DFT results

With r²SCAN+U, we obtain for monoclinic Mn$_{4}$Sr$_{7}$O$_{15}$ (P2$_{1}$/c) a bulk modulus of 117 GPa. Calculations on rhombohedral Ta$_{4}$Ca$_{3}$O$_{12}$F$_{2}$ (R-3m) with DFT-r2SCAN yield a bulk modulus of 144 GPa. Calculations on Y15Bi4Mg5AsSe15 (P4/mmm) with r²SCAN+rVV10 yield a bulk modulus of 70 GPa. Calculations on cubic Sc$_{8}$O$_{7}$ (P4$_{3}$32) with DFT-r2SCAN yield a bulk modulus of 170 GPa. With DFT-r2SCAN, we obtain for tetragonal Al$_{3}$Os$_{2}$ (I4/mmm) a bulk modulus of 220 GPa. Calculations on hexagonal AsP (P6$_{3}$mc) with r²SCAN+D4 yield a bulk modulus of 29 GPa. Calculations on tetragonal Bi$_{2}$Sn$_{3}$Pt$_{4}$Hf$_{3}$Sc$_{2}$CaTe (P-4m2) with DFT-r2SCAN yield a bulk modulus of 91 GPa. Calculations on rhombohedral CdCaSe$_{2}$ (R-3m) with r²SCAN+rVV10 yield a bulk modulus of 63 GPa.